Computed values

α-quartz SiO2, H–B defect pair (H_{i}–B_{Si}), charge +1, spin 1/2, about C1 symmetry, nucleus: O with 1 B at 1.41 Å and 1 Si at 1.65 Å, 2.24 Å from the atom with the most spin / DFT-HSE06 (remark: HSE06, which gave the structure, may spread the hole too far) / net p spin on the atom (in its PAW sphere) 0.268 electrons
monoclinic HfO2 (P21/c), Mn on Hf's site, charge -2, spin 5/2, about C1 symmetry, nucleus: O with 3 Hf at 2.10 to 2.19 Å and 1 Mn at 2.22 Å, 2.22 Å from the atom with the most spin, mean of 2 alike / DFT-HSE06 / net p spin on the atom (in its PAW sphere) 0.014 electrons
α-Al2O3 (R-3c), vacancy–Mg defect pair (Vac_{O}–Mg_{Al}), charge 0, spin 1/2, about C1 symmetry, nucleus: O with 4 Al at 1.87 to 1.99 Å, 1.94 Å from the atom with the most spin / DFT-HSE06 / net p spin on the atom (in its PAW sphere) 0.020 electrons